DFT results

[r2SCAN] amorphous indium gallium zinc oxide with an atomic ratio of In:Ga:Zn = 2:3:1, O atom (bonded to 1 In, 1 Ga and 2 Zn; 3.93 Å from the defect) at interstitial H (charge -1; as H on metal; nearest metals In at 1.9 Å, In at 2.0 Å, Ga at 3.0 Å, Ga at 3.2 Å and In at 3.4 Å) (remark: not checked against measurements; a learned potential made the glass; the structure isn't a minimum in HSE06; usually not the lowest form at this charge; without the cell's charged background, about 0.2 eV higher per unit of positive charge; with the core hole its sign may differ): initial-state oxygen 1s core-electron binding energy minus its mean value in the film without defects = -0.36 eV, initial-state O 1s core-level shift (CLS) from the same atom's binding energy in the pristine structure = -0.25 eV
[r2SCAN] amorphous Ga2O3 (a-Ga2O3), O atom (bonded to 3 Ga; 2.35 Å from the defect) at an O vacancy with one H 2.6 Å away (charge -1; as H on metal; the missing O was bonded to 4 Ga; the metals nearest to the vacant site are Ga at 1.5 Å, Ga at 1.8 Å, Ga at 2.3 Å, Ga at 2.3 Å and Ga at 3.3 Å) (remark: not checked against measurements; a learned potential made the glass; metals trap two of the electrons; without the cell's charged background, about 0.2 eV higher per unit of positive charge; with the core hole its sign may differ): initial-state oxygen 1s core-electron binding energy minus its mean value in the film without defects = 0.19 eV, initial-state O 1s core-level shift (CLS) from the same atom's binding energy in the pristine structure = -0.13 eV
[r2SCAN] amorphous In-Ga-O with In:Ga = 1:2, O atom (bonded to 1 In and 2 Ga; 2.64 Å from the defect) at interstitial H (charge -1; as H on metal; nearest metals Ga at 1.7 Å, Ga at 1.9 Å, In at 3.3 Å, Ga at 3.4 Å and Ga at 3.4 Å) (remark: not checked against measurements; a learned potential made the glass; usually not the lowest form at this charge; without the cell's charged background, about 0.2 eV higher per unit of positive charge; with the core hole its sign may differ): initial-state oxygen 1s core-electron binding energy minus its mean value in the film without defects = -0.40 eV, initial-state O 1s core-level shift (CLS) from the same atom's binding energy in the pristine structure = -0.20 eV
[r2SCAN] amorphous Ga-Zn-O with Ga:Zn = 1:1, O atom (bonded to 2 Ga and 1 Zn; 1.84 Å from the defect) at an O vacancy (charge +2; the missing O was bonded to 3 Ga; nearest metals Ga at 1.8 Å, Ga at 1.8 Å, Ga at 2.3 Å, Zn at 3.3 Å and Zn at 3.4 Å) (remark: not checked against measurements; a learned potential made the glass; includes a lasting rearrangement of the glass; without the cell's charged background, about 0.2 eV higher per unit of positive charge; with the core hole its sign may differ): initial-state oxygen 1s core-electron binding energy minus its mean value in the film without defects = 0.28 eV, initial-state O 1s core-level shift (CLS) from the same atom's binding energy in the pristine structure = 0.38 eV
[r2SCAN] amorphous In-Ga-Zn oxide (In:Ga:Zn = 1:4:1), O atom (bonded to 3 Ga and 1 Zn; 2.94 Å from the defect) at an O vacancy (charge +2; the missing O was bonded to 2 Ga and 1 Zn; nearest metals Ga at 2.3 Å, Zn at 2.4 Å, Ga at 2.6 Å, Ga at 3.5 Å and Ga at 3.6 Å) (remark: not checked against measurements; a learned potential made the glass; without the cell's charged background, about 0.2 eV higher per unit of positive charge; with the core hole its sign may differ): initial-state oxygen 1s core-electron binding energy minus its mean value in the film without defects = 0.22 eV, initial-state O 1s core-level shift (CLS) from the same atom's binding energy in the pristine structure = 0.30 eV
[r2SCAN] amorphous In-Zn oxide (In:Zn = 5:1), O atom (bonded to 4 In; 3.08 Å from the defect) at an O vacancy holding one H (charge +1; as H on metal; the missing O was bonded to 3 In and 1 Zn; nearest metals In at 1.8 Å, In at 2.0 Å, Zn at 2.2 Å, In at 2.4 Å and In at 3.4 Å) (remark: not checked against measurements; a learned potential made the glass; includes a lasting rearrangement of the glass; without the cell's charged background, about 0.2 eV higher per unit of positive charge; with the core hole its sign may differ): initial-state oxygen 1s core-electron binding energy minus its mean value in the film without defects = 0.16 eV, initial-state O 1s core-level shift (CLS) from the same atom's binding energy in the pristine structure = 0.21 eV
[r2SCAN] amorphous indium gallium zinc oxide with an atomic ratio of In:Ga:Zn = 3:2:1, O atom (bonded to 2 In and 1 Ga; 2.57 Å from the defect) at an O vacancy with one H 2.4 Å away (charge -1; as H on metal; the missing O was bonded to 1 In, 1 Ga and 2 Zn; the metals nearest to the vacant site are In at 1.7 Å, In at 1.9 Å, Ga at 2.5 Å, In at 2.5 Å and In at 3.4 Å) (remark: not checked against measurements; a learned potential made the glass; it may ionize in a larger cell; metals trap two of the electrons, and in HSE06 such forms are almost never as stable as charge +1; without the cell's charged background, about 0.2 eV higher per unit of positive charge; with the core hole its sign may differ): initial-state oxygen 1s core-electron binding energy minus its mean value in the film without defects = 0.01 eV, initial-state O 1s core-level shift (CLS) from the same atom's binding energy in the pristine structure = 0.06 eV
[r2SCAN] amorphous In-Ga-O with In:Ga = 3:1, O atom (bonded to 4 In; 3.53 Å from the defect) at an O vacancy (charge +2; the missing O was bonded to 2 In and 1 Ga; nearest metals Ga at 2.3 Å, In at 2.5 Å, In at 2.5 Å, Ga at 2.6 Å and In at 2.9 Å) (remark: not checked against measurements; a learned potential made the glass; without the cell's charged background, about 0.2 eV higher per unit of positive charge; with the core hole its sign may differ): initial-state oxygen 1s core-electron binding energy minus its mean value in the film without defects = -0.20 eV, initial-state O 1s core-level shift (CLS) from the same atom's binding energy in the pristine structure = -0.09 eV
[r2SCAN] amorphous Ga-Zn-O with Ga:Zn = 1:2, O atom (bonded to 1 Ga and 2 Zn; 3.47 Å from the defect) at an O vacancy (charge +2; the missing O was bonded to 1 Ga and 3 Zn; nearest metals Zn at 2.5 Å, Zn at 2.7 Å, Zn at 2.8 Å, Zn at 2.9 Å and Ga at 3.0 Å) (remark: not checked against measurements; a learned potential made the glass; includes a lasting rearrangement of the glass; without the cell's charged background, about 0.2 eV higher per unit of positive charge; with the core hole its sign may differ): initial-state oxygen 1s core-electron binding energy minus its mean value in the film without defects = -0.26 eV, initial-state O 1s core-level shift (CLS) from the same atom's binding energy in the pristine structure = 0.03 eV
[r2SCAN] amorphous indium gallium zinc oxide with an atomic ratio of In:Ga:Zn = 3:1:1, O atom (bonded to 2 In and 2 Ga; 3.80 Å from the defect) at interstitial H (charge -1; as H on metal; nearest metals Zn at 1.7 Å, In at 1.8 Å, Zn at 2.8 Å, Ga at 3.1 Å and In at 3.2 Å) (remark: not checked against measurements; a learned potential made the glass; usually not the lowest form at this charge; without the cell's charged background, about 0.2 eV higher per unit of positive charge; with the core hole its sign may differ): initial-state oxygen 1s core-electron binding energy minus its mean value in the film without defects = 0.57 eV, initial-state O 1s core-level shift (CLS) from the same atom's binding energy in the pristine structure = 0.01 eV
[r2SCAN] amorphous Ga-Zn-O with Ga:Zn = 5:1, O atom (neighbours Ga at 1.81 Å (which has 4 O), Zn at 1.95 Å (5 O), Zn at 2.06 Å (4 O); 2.44 Å from the defect) at an O vacancy with one H 2.9 Å away (charge -1; as H on metal; the missing O was bonded to 3 Ga; the metals nearest to the vacant site are Ga at 1.6 Å, Ga at 1.6 Å, Ga at 2.1 Å, Ga at 3.4 Å and Ga at 3.4 Å) (remark: not checked against measurements; a learned potential made the glass; metals trap two of the electrons; without the cell's charged background, about 0.2 eV higher per unit of positive charge; with the core hole its sign may differ): initial-state oxygen 1s core-electron binding energy minus its mean value in the film without defects = -0.17 eV, initial-state O 1s core-level shift (CLS) from the same atom's binding energy in the pristine structure = -0.53 eV
[r2SCAN] amorphous In-Zn-O with In:Zn = 1:3, O atom (bonded to 4 Zn; 3.33 Å from the defect) at an O vacancy holding one H (charge -1; as H on metal; the missing O was bonded to 3 In and 1 Zn; nearest metals Zn at 1.8 Å, In at 1.9 Å, Zn at 2.0 Å, In at 2.8 Å and In at 3.7 Å) (remark: not checked against measurements; a learned potential made the glass; it may ionize in a larger cell; metals trap two of the electrons, and in HSE06 such forms are almost never as stable as charge +1; includes a lasting rearrangement of the glass; without the cell's charged background, about 0.2 eV higher per unit of positive charge; with the core hole its sign may differ): initial-state oxygen 1s core-electron binding energy minus its mean value in the film without defects = 0.12 eV, initial-state O 1s core-level shift (CLS) from the same atom's binding energy in the pristine structure = -0.11 eV
[r2SCAN] amorphous In-Zn-O with In:Zn = 1:2, O atom (bonded to 3 In; 3.25 Å from the defect) at interstitial H (charge -1; as a hydroxyl; nearest metals In at 2.5 Å, In at 2.6 Å, In at 2.8 Å, In at 2.9 Å and In at 3.3 Å) (remark: not checked against measurements; a learned potential made the glass; metals trap two of the electrons, and in HSE06 such forms are almost never as stable as charge +1; includes a lasting rearrangement of the glass; without the cell's charged background, about 0.2 eV higher per unit of positive charge; with the core hole its sign may differ): initial-state oxygen 1s core-electron binding energy minus its mean value in the film without defects = -0.37 eV, initial-state O 1s core-level shift (CLS) from the same atom's binding energy in the pristine structure = 0.10 eV
[r2SCAN] amorphous InGaZnO4 (a-InGaZnO4), O atom (bonded to 1 In and 2 Ga; 3.14 Å from the defect) at an O vacancy holding one H (charge -1; as H on metal; the missing O was bonded to 2 Ga and 1 Zn; nearest metals Ga at 1.5 Å, Ga at 1.5 Å, Zn at 2.0 Å, Zn at 3.8 Å and In at 3.8 Å) (remark: not checked against measurements; a learned potential made the glass; metals trap two of the electrons, and in HSE06 such forms are almost never as stable as charge +1; without the cell's charged background, about 0.2 eV higher per unit of positive charge; with the core hole its sign may differ): initial-state oxygen 1s core-electron binding energy minus its mean value in the film without defects = 0.40 eV, initial-state O 1s core-level shift (CLS) from the same atom's binding energy in the pristine structure = 0.04 eV
[r2SCAN] amorphous In-Ga-O with In:Ga = 1:5, O atom (bonded to 2 In and 2 Ga; to 1 In and 2 Ga without the defect; 1.89 Å from the defect) at an O vacancy (charge +2; the missing O was bonded to 1 In and 2 Ga; nearest metals In at 1.9 Å, Ga at 2.0 Å, Ga at 2.6 Å, Ga at 2.7 Å and In at 3.3 Å) (remark: not checked against measurements; a learned potential made the glass; includes a lasting rearrangement of the glass; without the cell's charged background, about 0.2 eV higher per unit of positive charge; with the core hole its sign may differ): initial-state oxygen 1s core-electron binding energy minus its mean value in the film without defects = 0.20 eV, initial-state O 1s core-level shift (CLS) from the same atom's binding energy in the pristine structure = 0.77 eV
[r2SCAN] amorphous indium gallium zinc oxide with an atomic ratio of In:Ga:Zn = 1:3:2, O atom (bonded to 1 Ga and 2 Zn; 3.02 Å from the defect) at an O vacancy holding one H (charge +1; as H on metal; the missing O was bonded to 2 Ga and 1 Zn; nearest metals Ga at 1.8 Å, Ga at 1.9 Å, Zn at 2.2 Å, Ga at 2.9 Å and Zn at 3.4 Å) (remark: not checked against measurements; a learned potential made the glass; without the cell's charged background, about 0.2 eV higher per unit of positive charge; with the core hole its sign may differ): initial-state oxygen 1s core-electron binding energy minus its mean value in the film without defects = -0.25 eV, initial-state O 1s core-level shift (CLS) from the same atom's binding energy in the pristine structure = 0.02 eV
[r2SCAN] amorphous In-Ga-Zn oxide (In:Ga:Zn = 1:1:2), O atom (bonded to 2 In and 1 Zn; 2.79 Å from the defect) at an O vacancy (charge +2; the missing O was bonded to 1 In and 2 Ga; nearest metals Ga at 1.8 Å, In at 2.4 Å, Ga at 2.7 Å, Ga at 3.2 Å and In at 3.6 Å) (remark: not checked against measurements; a learned potential made the glass; without the cell's charged background, about 0.2 eV higher per unit of positive charge; with the core hole its sign may differ): initial-state oxygen 1s core-electron binding energy minus its mean value in the film without defects = -0.30 eV, initial-state O 1s core-level shift (CLS) from the same atom's binding energy in the pristine structure = 0.29 eV
[r2SCAN] amorphous indium gallium zinc oxide with an atomic ratio of In:Ga:Zn = 1:3:6, O atom (bonded to 2 Ga and 1 Zn; 3.74 Å from the defect) at interstitial H (charge +1; as a hydroxyl; nearest metals Ga at 2.5 Å, Zn at 2.6 Å, In at 3.0 Å, Zn at 3.0 Å and Zn at 3.1 Å) (remark: not checked against measurements; a learned potential made the glass; without the cell's charged background, about 0.2 eV higher per unit of positive charge; with the core hole its sign may differ): initial-state oxygen 1s core-electron binding energy minus its mean value in the film without defects = 0.27 eV, initial-state O 1s core-level shift (CLS) from the same atom's binding energy in the pristine structure = 0.16 eV
[r2SCAN] amorphous indium gallium zinc oxide with an atomic ratio of In:Ga:Zn = 4:1:1, O atom (of a hydroxyl; neighbours Ga at 2.05 Å (which has 6 O), In at 2.26 Å (5 O), In at 2.34 Å (6 O); H at 0.991 Å; 0.99 Å from the defect) at interstitial H (charge +1; as a hydroxyl; nearest metals Ga at 2.7 Å, In at 2.7 Å, In at 2.8 Å, In at 2.9 Å and In at 3.0 Å) (remark: not checked against measurements; a learned potential made the glass; includes a lasting rearrangement of the glass; without the cell's charged background, about 0.2 eV higher per unit of positive charge; with the core hole its sign may differ): initial-state oxygen 1s core-electron binding energy minus its mean value in the film without defects = 1.12 eV, initial-state O 1s core-level shift (CLS) from the same atom's binding energy in the pristine structure = 1.22 eV
[r2SCAN] amorphous Ga-Zn-O with Ga:Zn = 2:1, O atom (bonded to 2 Ga and 1 Zn; 3.58 Å from the defect) at interstitial H (charge +1; as a hydroxyl; nearest metals Ga at 2.4 Å, Ga at 2.6 Å, Zn at 2.6 Å, Ga at 2.6 Å and Zn at 3.2 Å) (remark: not checked against measurements; a learned potential made the glass; without the cell's charged background, about 0.2 eV higher per unit of positive charge; with the core hole its sign may differ): initial-state oxygen 1s core-electron binding energy minus its mean value in the film without defects = 0.14 eV, initial-state O 1s core-level shift (CLS) from the same atom's binding energy in the pristine structure = 0.18 eV
[r2SCAN] amorphous In2O3, O atom (neighbours In at 2.08 Å (which has 5 O), In at 2.13 Å (5 O), In at 2.15 Å (6 O), In at 2.46 Å (6 O); 3.92 Å from the defect) at interstitial H (charge -1; as H on metal; nearest metals In at 2.1 Å, In at 2.2 Å, In at 2.4 Å, In at 2.5 Å and In at 3.2 Å) (remark: not checked against measurements; a learned potential made the glass; usually not the lowest form at this charge; includes a lasting rearrangement of the glass; without the cell's charged background, about 0.2 eV higher per unit of positive charge; with the core hole its sign may differ): initial-state oxygen 1s core-electron binding energy minus its mean value in the film without defects = -0.24 eV, initial-state O 1s core-level shift (CLS) from the same atom's binding energy in the pristine structure = -0.47 eV
[r2SCAN] amorphous indium gallium zinc oxide with an atomic ratio of In:Ga:Zn = 10:1:1, O atom (bonded to 3 In; 3.06 Å from the defect) at interstitial H (charge -1; as a hydroxyl; nearest metals In at 2.7 Å, In at 2.8 Å, In at 2.8 Å, In at 3.0 Å and In at 3.0 Å) (remark: not checked against measurements; a learned potential made the glass; metals trap two of the electrons, and in HSE06 such forms are almost never as stable as charge +1; includes a lasting rearrangement of the glass; without the cell's charged background, about 0.2 eV higher per unit of positive charge; with the core hole its sign may differ): initial-state oxygen 1s core-electron binding energy minus its mean value in the film without defects = -0.39 eV, initial-state O 1s core-level shift (CLS) from the same atom's binding energy in the pristine structure = 0.08 eV
[r2SCAN] amorphous In-Ga-O with In:Ga = 2:1, O atom (bonded to 3 In and 1 Ga; 2.39 Å from the defect) at interstitial H (charge -1; as H on metal; nearest metals In at 1.8 Å, In at 2.0 Å, In at 2.1 Å, Ga at 3.2 Å and In at 3.5 Å) (remark: not checked against measurements; a learned potential made the glass; usually not the lowest form at this charge; without the cell's charged background, about 0.2 eV higher per unit of positive charge; with the core hole its sign may differ): initial-state oxygen 1s core-electron binding energy minus its mean value in the film without defects = 0.25 eV, initial-state O 1s core-level shift (CLS) from the same atom's binding energy in the pristine structure = -0.23 eV
[r2SCAN] amorphous In-Zn-O with In:Zn = 1:5, O atom (bonded to 4 Zn; 3.17 Å from the defect) at an O vacancy holding one H (charge -1; as H on metal; the missing O was bonded to 4 Zn; nearest metals Zn at 1.7 Å, Zn at 1.8 Å, Zn at 1.9 Å, Zn at 2.1 Å and Zn at 3.2 Å) (remark: not checked against measurements; a learned potential made the glass; it may ionize in a larger cell; metals trap two of the electrons, and in HSE06 such forms are almost never as stable as charge +1; without the cell's charged background, about 0.2 eV higher per unit of positive charge; with the core hole its sign may differ): initial-state oxygen 1s core-electron binding energy minus its mean value in the film without defects = 0.32 eV, initial-state O 1s core-level shift (CLS) from the same atom's binding energy in the pristine structure = 0.01 eV